1. N₂* dissociation into 2 N* on the Co/Si-terminated CoSi(100) surface: optB88-vdW//rev-vdW-DF2 (remark: the same calculation in rev-vdW-DF2 missed its lab check) forward activation barrier from the adsorbed reactant 2.60 eV, TS energy vs. gas-phase reactant 1.62 eV
2. OSiO_ads → SiO_ads + O_ads on silicon-terminated Mo₃Si(110): RPBE//rev-vdW-DF2 forward activation barrier from the adsorbed reactant 1.18 eV